DFT (LDA) predicts that CaCdF4 (R-3m) (remark: doubtful) has a hole mass (harmonic mean over directions) of 3.724 m_e. DFT-PBEsol predicts that rhombohedral PbCaTi₂O₆ (lead calcium titanium oxide) (R3m, No. 160) has a hole mass (harmonic mean over directions) of 1.077 m_e.